At the GLLB-SC level, SrSe3 (P-421m) shows an orientationally averaged effective hole mass (harmonic average) of 1.289 mₑ.

According to EV93, MgAg2SiTe4 (#121) has an orientationally averaged effective hole mass (harmonic average) of 0.311 mₑ.